1. (001)-oriented As1 Rh1 Sr1 surface in P2_13, no. 198, slab thickness = 6.5 Å: optB88-vdW work function Φ 3.45 eV
2. (100)-oriented Co1 Ti4 surface in I4/m, no. 87, slab thickness = 14.0 Å: r2SCAN work function Φ 3.67 eV